- Mg4SeTe3 (No. 156), neutral Mg vacancy (site 3 of 4), -1% biaxial epitaxial strain on (0001) (ordered-phase indexing), 32-atom simulation cell: LDA average nearest-neighbor outward relaxation at the defect site -0.108 Å, maximum change in position of a host atom 0.487 Å
- Ge2SbAsTe5 (No. 156), neutral Te vacancy (next to 3 Sb), 36 atoms per supercell: rev-vdW-DF2 average nearest-neighbor outward relaxation at the defect site -0.165 Å, maximum change in position of a host atom 0.186 Å